Calculated properties

hexafluoroacetylacetone (enol) adsorbed on AlN(0001), with NH2 on three in four of the top Al atoms and NH3 on the rest, coverage 1.00 per nm², reacted: split into C5HO2F6 (unbound) and H (on N), 1 O-H bond opened / r2SCAN+rVV10 (remark: not checked against measurements; the slab has an unscreened polarization field; other products may be lower) / adsorption energy of the reacted state relative to the gas-phase molecule (negative if exothermic): -1.40 eV
amorphous InZnO_x (In/Zn = 2/1), O atom (bonded to 3 In; 2.35 Å from the defect) at interstitial H (charge -1; as a hydroxyl; nearest metals Zn at 2.3 Å, Zn at 2.5 Å, In at 2.7 Å, In at 2.9 Å and In at 2.9 Å) / HSE06 on r2SCAN geometries (remark: such values missed their lab check; a learned potential made the glass; it may ionize in a larger cell; metals trap two of the electrons, and in HSE06 such forms are almost never as stable as charge +1; includes a lasting rearrangement of the glass) / ¹⁷O QCC (C_Q): 3.43 MHz
near-interface Ge dangling bond with two Si and one Ge back-bonds at SiO$_{2}$ on strain-relaxed Si$_{0.5}$Ge$_{0.5}$(001), 1.4 angstroms inside the Si$_{0.5}$Ge$_{0.5}$ from interface 1 / HSE06 hybrid DFT (remark: one site in one model; this method missed its lab check) / one third of the trace of the 73Ge hyperfine tensor A, atom with the most spin, charge state 0: -144.2 MHz
a-InGaZnO$_{4}$ (low density, 5.24 g/cc), In atom (bonded to 6 O; 2.82 Å from the defect) at interstitial H (charge -1; as a hydroxyl; nearest metals Ga at 2.5 Å, In at 2.6 Å, In at 2.8 Å, In at 2.8 Å and In at 3.1 Å) / HSE06 on r2SCAN geometries (remark: such values missed their lab check, which had only other elements; a learned potential made the glass; metals trap two of the electrons, and in HSE06 such forms are almost never as stable as charge +1; the sign means little, as η is near 1) / ¹¹⁵In C_Q: -260 MHz
polar orthorhombic (Pca21) ZrO$_{2}$ with Y on 6.25% of the cation sites and compensating vacancies on 1.56% of the O sites, unstressed, disorder represented by a single Zr$_{30}$Y$_{2}$O$_{63}$ quasirandom cell / r2SCAN+rVV10 / mean q$_{B}$(Y): 2.24 e / mean q$_{B}$(Zr): 2.69 e / mean q$_{B}$(O): -1.35 e
conversion of the ring species cyclo[C(CHCH)CCHCHCH]* to cyclo[C(CCH)CCHCHCH]* with release of H* onto Rh(211) / harmonic transition-state theory on rev-vdW-DF2 (remark: this method missed its lab check on barriers) / log10 of the forward rate coefficient in s⁻¹ at 200 °C: 9.3 / log10 of the forward rate coefficient in s⁻¹ at 300 °C: 10.0 / log10 of the forward rate coefficient in s⁻¹ at 400 °C: 10.5 / common logarithm of the rate constant of the back reaction in s⁻¹ per site, at 300 °C and unit coverages: 7.0
Ru(0001)/amorphous HfO$_{2}$/Ru(0001) stack, model's 4 Ru atoms bonded to nine Ru in the electrode in a stack / PBEsol on r2SCAN geometries (remark: atoms' shifts narrowly missed their lab check; one small model of the interface; the stack has a lower, rebuilt form) / mean initial-state Ru 3d BE shift vs. the mean BE inside the electrode: -0.28 eV / minimum initial-state Ru 3d binding energy minus the mean value inside the electrode: -0.32 eV / maximum initial-state ΔE$_{B}$(Ru 3d) relative to the mean E$_{B}$ inside the electrode: -0.26 eV
cleavage of adsorbed SiIN(C(CH$_{3}$)(NCH$_{3}$))(CH$_{3}$) into surface-bound N,N'-dimethylacetamidinate and SiI on the nickel-terminated (100) face of delta-Ni$_{2}$Si (axes chosen so that b < a < c), Me-amd: N,N'-dimethylacetamidinate / rev-vdW-DF2 (remark: this method missed its lab check; an adsorbate has partly split) / forward barrier E$_{a}$,fwd, referenced to the adsorbed reactant: 0.73 eV
the gas-phase reaction LaBr3 + H2O → LaBr2(OH) + HBr / r2SCAN-D4//PBE0-D3(BJ) (remark: not checked against measurements) / ΔH(298 K) of reaction: 43.4 kJ mol⁻¹
tetragonal (P42/nmc) Hf0.5Zr0.5O2 with Cd on 6.25% of the cation sites and compensating vacancies on 3.12% of the O sites, stress-free, one quasi-random Hf15Zr15Cd2O62 cell / r2SCAN+rVV10 (remark: not checked against measurements; the tetragonal cell is distorted, and is tetragonal only on average) / average high-frequency dielectric constant ε$_{∞}$: 4.86
Si0.5Ge0.5(100)-(2×1), with one H on each dimer atom, etch step Cl2(g) → Cl (on a further Ge) + Cl (on a further Si), with the surface's Si-Ge parted (the first reaction of Cl2 near the Si-Ge dimer bond of (*Ge)2(*GeH)SiH), at a site where one Ge atom starts bonded to H at 1.54, Si at 2.40, Si at 2.41, Si at 2.44 Å, 1.22 nm² cell / transition-state theory on HSE06-D3(BJ)//r2SCAN+rVV10 (remark: r2SCAN+rVV10 missed its lab check on barriers; another bond may react more easily; one random arrangement of the alloy) / common logarithm of the reaction frequency per free site in s⁻¹ at 25 °C, gas supplied at 1 Torr: -2.3 / common logarithm of the reaction frequency per free site in s⁻¹ at 250 °C, gas supplied at 1 Torr: -0.3 / common logarithm of the reaction frequency per free site in s⁻¹ at 600 °C, gas supplied at 1 Torr: 1.0 / common logarithm of the elementary-step rate constant in s⁻¹ at 25 °C, referenced to the adsorbed state: 4.0 / common logarithm of the elementary-step rate constant in s⁻¹ at 250 °C, referenced to the adsorbed state: 7.4 / common logarithm of the elementary-step rate constant in s⁻¹ at 600 °C, referenced to the adsorbed state: 9.3
substitutional Cl at the O site in amorphous Ga$_{2}$O$_{3}$, O site, d(Ga–O) = 1.86, 1.86, 1.91 Å in the defect-free cell / HISS (remark: a learned potential made the glass; not checked against measurements; one site in one model) / ΔE for filling V_O with ½Cl$_{2}$ (q = 0 → +1, E$_{F}$ = E$_{CBM}$, negative if favorable): -0.16 eV / ΔE for filling V_O with ½Cl$_{2}$ (q = +2 → +1, E$_{F}$ = E$_{CBM}$, negative if favorable): -3.79 eV
an isolated pair of neutral Sc and Zn atoms, lowest electronic state found, spin-unrestricted / scalar-relativistic PBE0 (remark: unlike r2SCAN's) / twice the total spin projection (2S_z) at 0.45 Å: 1
germanium and titanium co-doped ZrO$_{2}$, monoclinic P21/c polymorph, 3.12% and 3.12% of cation sites respectively, unstressed, disorder represented by a single Zr$_{30}$GeTiO$_{64}$ quasirandom cell / r2SCAN+rVV10 (remark: not checked against measurements) / average high-frequency dielectric constant ε$_{∞}$: 4.91
CH$_{3}$N(C)CH$_{2}$CH$_{2}$NCH(a) → CH$_{3}$N(C)CH$_{2}$CH$_{2}$N(a) + CH(a), NiAl(110), Al/Ni termination / rev-vdW-DF2 / N-C bond length in the transition state (breaking bond): 1.88 Å / ν‡ (magnitude of the imaginary frequency, fixed slab): 440 cm^-1 / total net Bader charge of the adsorbed species in the TS geometry: -2.48 e / E$_{ZPE}$(TS) − E$_{ZPE}$(IS): -0.06 eV
amorphous In-Ga oxide (In:Ga = 2:1), Ga atom (bonded to 4 O; 2.62 Å from the defect) at interstitial H (charge +1; as a hydroxyl; nearest metals In at 2.5 Å, In at 2.6 Å, Ga at 2.6 Å, In at 2.6 Å and In at 2.7 Å) / r2SCAN meta-GGA (remark: not checked against measurements; a learned potential made the glass; without the cell's charged background, about 0.2 eV higher per unit of positive charge; with the core hole its sign may differ) / initial-state Ga 1s core-level shift (CLS) from the mean Ga binding energy in the defect-free film: 0.37 eV / initial-state Ga 1s core-level shift (CLS) from the same atom's binding energy in the pristine structure: 0.26 eV
hydrogen-covered silicon (110) surface, reaction Si2H6(g) + H* → Si2H5* + H2(g) (exchange with a surface group; the molecule's Si atom gives one of its own H atoms to the leaving group, and takes the surface's) at a surface Si atom, lateral cell area of 1.25 nm² / rev-vdW-DF2//r2SCAN+rVV10 (remark: not checked against measurements) / adsorption energy of the reactant before it reacts (negative values mean binding): -0.24 eV / ΔE$_{rxn}$ from the separated reactants to the separated products: -0.27 eV / energy of the adsorbed products relative to the separated reactants, before desorption: -0.32 eV / ΔE$_{des}$ of the gaseous product: 0.05 eV
the reaction Ru(acac)2(CO)2(g) + 3 O2(g) → Ru(s) + 12 CO(g) + 7 H2(g), acac: acetylacetonate / CCSD(T) with measured sublimation enthalpies / ΔH_298K for the reaction: -2.84 eV
amorphous Al2O3 with 7.2 OH per nm², reaction Mo(PhEt)2 → Mo(PhEt)* + PhEt (Mo(PhEt)2 = bis(ethylbenzene)molybdenum), 2.22 nm² cell / r2SCAN+rVV10 (remark: not checked against measurements; one patch of a glass that a learned potential made; other bonds change too; the slab has a lower form) / final-state energy with products adsorbed, relative to reactants at infinite separation: 0.69 eV / ΔE$_{rxn}$ (separated reactants → separated products): 1.36 eV / gaseous product desorption energy: 0.67 eV
elementary step SiClI$_{2}$* + * → SiI$_{2}$* + Cl* on tetragonal MoSi$_{2}$(112) with Si termination / RPBE//rev-vdW-DF2 (remark: not checked against measurements; a pose with a barely broken bond is lower) / reaction energy at infinite separation of the adsorbed species: -0.55 eV
hafnon (hafnium orthosilicate), Si$_{\mathrm{Hf}}$ center, lowest-energy structure taken separately for each charge / HSE06 hybrid DFT (remark: the supercell may bias an open shell's anisotropy; it may have changed its form; not checked against measurements) / ε(-1/-2) − E$_{VBM}$ at +2% biaxial (001) strain: 5.211 eV
freestanding ZrO$_{2}$ membrane with (001) faces and 6 cation layers, derived from the tetragonal P42/nmc polymorph, indexing cell: 3.6 × 3.6 × 5.2 Å, supercell: 1×2, surfaces: bare / r2SCAN+rVV10 (remark: not checked against measurements; the k-mesh can miss a band edge) / ionisation energy (mean of both faces): 7.60 eV / electron affinity E$_{vac}$ − E$_{C}$ (avg. of both sides): 3.69 eV / theoretical electronic band gap (counting any surface states): 3.9 eV
ZrO$_{2}$ in the tetragonal P42/nmc phase with 6.25% germanium substitution on the cation sublattice, ε$_{xx}$ = ε$_{yy}$ = 0% referred to the polar phase's (111) plane, this phase's own lowest-energy orientation, one SQS realization, Zr$_{30}$Ge$_{2}$O$_{64}$ / DFT (PBEsol) (remark: the same calculation in r2SCAN+rVV10 missed its lab check) / orientationally averaged static dielectric constant, clamped cell: 41.2 / strain-clamped static relative permittivity normal to the film, c axis at about 55° to the normal: 41.6 / ε$_{min}$^S (static, smallest principal value): 20.7 / intermediate principal value of the clamped static dielectric tensor: 49.9 / largest principal static dielectric constant at fixed strain: 53.2
adsorbate-free Au (111) facet / PBEsol on r2SCAN+rVV10 geometries (remark: the real surface's full reconstruction is left out) / vacuum work function: 5.3 eV
bare (110) face of tungsten, inhibitor layer of methanethiol (bound by MeSH → CH3S* + ½ H2), slab cell with a surface area of 1.48 nm² / RPBE//r2SCAN+rVV10 (remark: r2SCAN+rVV10 missed its lab check on layers' densities and losses; its electronic state is in doubt) / reaction energy per added molecule from 0 to 0.7 per nm²: -1.70 eV / reaction energy per added molecule from 0.7 to 1.3 per nm²: -1.65 eV / reaction energy per added molecule from 1.3 to 2 per nm²: -1.64 eV / reaction energy per added molecule from 2 to 2.7 per nm²: -1.51 eV / reaction energy per added molecule from 2.7 to 4 per nm²: -1.41 eV / reaction energy per added molecule from 4 to 4.7 per nm²: -1.04 eV
two-atom system of uncharged P and Sb in free space, lowest-lying state found, measured from the free-atom dissociation limit / scalar-relativistic Hartree-Fock (remark: not checked against measurements) / V(r = 0.25 Å): 8141.1 eV / V(r = 0.3 Å): 5439.6 eV / V(r = 0.35 Å): 3760.1 eV / V(r = 0.45 Å): 1915.5 eV / V(r = 0.5 Å): 1425.9 eV / V(r = 0.6 Å): 847.5 eV
amorphous In-Ga-Zn oxide (In:Ga:Zn = 1:3:2), O atom (bonded to 1 In, 1 Ga and 2 Zn; 3.04 Å from the defect) at an O vacancy holding one H (charge -1; as H on metal; the missing O was bonded to 1 Ga and 3 Zn; nearest metals Ga at 1.6 Å, Zn at 1.6 Å, Ga at 2.0 Å, Ga at 3.2 Å and Ga at 3.3 Å) / HSE06 on r2SCAN geometries (remark: such values missed their lab check; a learned potential made the glass; it may ionize in a larger cell; metals trap two of the electrons, and in HSE06 such forms are almost never as stable as charge +1) / ¹⁷O QCC (C_Q): -3.00 MHz
the aqueous equilibrium [In(H2O)6]³⁺ + C10H8N2 ⇌ [In(C10H8N2)(H2O)4]³⁺ + 2 H2O, ligand, in any protonation state: 2,2′-bipyridine / PBE0-D3(BJ)/SMD//B3LYP-D4 with 12 explicit outer waters (remark: the same calculation in ωB97M-V/SMD missed its lab check; the method's mean absolute error on like measurements is 2.2 log units) / log stability constant (log₁₀ K) at 25 °C: 9.5
amorphous indium gallium zinc oxide with an atomic ratio of In:Ga:Zn = 2:1:2, O atom (bonded to 1 In and 3 Zn at 1.97 to 2.15 Å), defect-free quenched configuration #1 / HSE06 on r2SCAN geometries (remark: such values missed their lab check; a learned potential made the glass; the sign means little, as η is near 1) / ¹⁷O QCC (C_Q): -2.27 MHz
dissociation of adsorbed CCCC into 2 adsorbed C2 on the Al-terminated Al$_{3}$Ta(110) surface / optB88-vdW//rev-vdW-DF2 (remark: not checked against measurements) / reaction energy at infinite separation of the adsorbed species: 0.43 eV
dissociative electron capture by gaseous AlH$_{2}$Br to give AlHBr + H⁻ / r2SCAN-D4//ωB97X-D3(BJ) (remark: not checked against measurements) / thermodynamic energy threshold E$_{thr}$ at 0 K: 2.67 eV
gas-phase ion-pair dissociation e⁻ + ZrClBr$_{2}$ → ZrClBr⁺ + Br⁻ + e⁻ / r2SCAN-D4//ωB97X-D3(BJ) (remark: not checked against measurements) / thermodynamic energy threshold E$_{thr}$ at 0 K: 8.45 eV